Computed values

[DFT (r2SCAN)] tetragonal Nb14RuTa (P4/mmm, No. 123): reflectivity at 450 nm = 59 %, reflectivity at 550 nm = 60 %, reflectivity at 633 nm = 60 %, reflectivity at 650 nm = 60 %
[DFT (r2SCAN)] YbAgGe (P-62m): reflectivity at 450 nm = 46 %, reflectivity at 550 nm = 43 %, reflectivity at 633 nm = 44 %, reflectivity at 650 nm = 43 %
[r²SCAN+rVV10] monoclinic Hg2SSn (P21/m, No. 11): reflectivity at 450 nm = 51 %, reflectivity at 550 nm = 50 %, reflectivity at 633 nm = 53 %, reflectivity at 650 nm = 53 %
[r²SCAN+rVV10] cubic GeNSr3 (Pm-3m, No. 221): reflectivity at 450 nm = 27 %, reflectivity at 550 nm = 20 %, reflectivity at 633 nm = 14 %, reflectivity at 650 nm = 12 %
[DFT (r2SCAN)] tetragonal Au4BaCa3 (P4/mmm, No. 123): reflectivity at 450 nm = 35 %, reflectivity at 550 nm = 32 %, reflectivity at 633 nm = 52 %, reflectivity at 650 nm = 55 %
[DFT (r2SCAN)] cubic TiVZr2 (Fm-3m, No. 225): reflectivity at 450 nm = 48 %, reflectivity at 550 nm = 44 %, reflectivity at 633 nm = 48 %, reflectivity at 650 nm = 49 %
[DFT (r2SCAN)] Ca2LaPd2 (P21/m): reflectivity at 450 nm = 38 %, reflectivity at 550 nm = 48 %, reflectivity at 633 nm = 53 %, reflectivity at 650 nm = 54 %
[DFT (r2SCAN)] cubic GaIn8Pd3 (Pm-3m, No. 221): reflectivity at 450 nm = 75 %, reflectivity at 550 nm = 73 %, reflectivity at 633 nm = 71 %, reflectivity at 650 nm = 70 %
[DFT (r2SCAN)] trigonal CuPdSn2 (P-3m1, No. 164): reflectivity at 450 nm = 71 %, reflectivity at 550 nm = 75 %, reflectivity at 633 nm = 71 %, reflectivity at 650 nm = 70 %
[DFT (r2SCAN)] orthorhombic Ge2Ir (Pnnm, No. 58): reflectivity at 450 nm = 40 %, reflectivity at 550 nm = 40 %, reflectivity at 633 nm = 39 %, reflectivity at 650 nm = 39 %
[DFT (r2SCAN)] orthorhombic CMn3Si (Cmcm, No. 63): reflectivity at 450 nm = 50 %, reflectivity at 550 nm = 50 %, reflectivity at 633 nm = 51 %, reflectivity at 650 nm = 51 %
[DFT (r2SCAN)] ε-S3Yb2: reflectivity at 450 nm = 14 %, reflectivity at 550 nm = 12 %, reflectivity at 633 nm = 10 %, reflectivity at 650 nm = 10 %
[DFT (r2SCAN)] tetragonal CaPd4Zn8 (I4/mmm, No. 139): reflectivity at 450 nm = 56 %, reflectivity at 550 nm = 66 %, reflectivity at 633 nm = 72 %, reflectivity at 650 nm = 74 %
[r²SCAN+rVV10] orthorhombic Bi4LaY3 (Cmmm, No. 65): reflectivity at 450 nm = 41 %, reflectivity at 550 nm = 40 %, reflectivity at 633 nm = 41 %, reflectivity at 650 nm = 40 %
[DFT (r2SCAN)] CsAu3Ga2 (Pnma): reflectivity at 450 nm = 52 %, reflectivity at 550 nm = 55 %, reflectivity at 633 nm = 56 %, reflectivity at 650 nm = 56 %
[DFT (r2SCAN)] TiNbMo2 (Fm-3m): reflectivity at 450 nm = 55 %, reflectivity at 550 nm = 54 %, reflectivity at 633 nm = 56 %, reflectivity at 650 nm = 56 %
[DFT (r2SCAN)] Ta5W4Ir (P4/mmm): reflectivity at 450 nm = 50 %, reflectivity at 550 nm = 55 %, reflectivity at 633 nm = 60 %, reflectivity at 650 nm = 61 %
[DFT (r2SCAN)] orthorhombic Ge4Rh4Sr3 (Immm, No. 71): reflectivity at 450 nm = 49 %, reflectivity at 550 nm = 56 %, reflectivity at 633 nm = 56 %, reflectivity at 650 nm = 56 %
[DFT (r2SCAN)] cubic GaPdRuSc (F-43m, No. 216): reflectivity at 450 nm = 46 %, reflectivity at 550 nm = 42 %, reflectivity at 633 nm = 49 %, reflectivity at 650 nm = 49 %
[DFT (r2SCAN)] monoclinic IrZr (P21/m, No. 11): reflectivity at 450 nm = 51 %, reflectivity at 550 nm = 51 %, reflectivity at 633 nm = 55 %, reflectivity at 650 nm = 55 %
[DFT (r2SCAN)] L12-ordered AgAu3: reflectivity at 450 nm = 39 %, reflectivity at 550 nm = 73 %, reflectivity at 633 nm = 93 %, reflectivity at 650 nm = 93 %
[DFT (r2SCAN)] orthorhombic AlMn2Si (Pmmm, No. 47): reflectivity at 450 nm = 51 %, reflectivity at 550 nm = 51 %, reflectivity at 633 nm = 52 %, reflectivity at 650 nm = 53 %
[DFT (r2SCAN)] orthorhombic CaInIrSn (Amm2, No. 38): reflectivity at 450 nm = 43 %, reflectivity at 550 nm = 45 %, reflectivity at 633 nm = 50 %, reflectivity at 650 nm = 51 %
[DFT (r2SCAN)] tetragonal RuY5 (P4/mmm, No. 123): reflectivity at 450 nm = 48 %, reflectivity at 550 nm = 50 %, reflectivity at 633 nm = 51 %, reflectivity at 650 nm = 51 %